Q: What does DFT-PBE give for elpasolite-type Rb2NaAlF6?
A: The calculated band gap is 6.78 eV.

Task: estimate the DFT-HSE06 result for ordered Na0.8Li2.2NbO4 in P2/c, No. 13.
Answer: calculated band gap 5.60 eV

Task: estimate the DFT-HSE06 result for Ag1 I1 Se3 in Pmna, No. 53.
Answer: calculated band gap 2.21 eV

Q: What does DFT-HSE06 give for LuScO3 in Pnma?
A: The calculated band gap is 6.45 eV.

Q: What does PBE0 give for rubidium hexafluorobismuthate (RbBiF6) in Fm-3m, No. 225?
A: The calculated band gap is 6.71 eV.

Q: What does DFT-PBE give for zirconium cobalt hydride (ZrCoH3) in Cmcm, No. 63?
A: The calculated band gap is 0.00 eV.

Task: estimate the DFT-HSE06 result for H1 Sb1 Sr1 Zn1 in P6_3mc, No. 186.
Answer: calculated band gap 1.66 eV

Task: estimate the DFT-HSE06 result for Cs2 O4 Sr1 in I-42d, No. 122.
Answer: calculated band gap 4.26 eV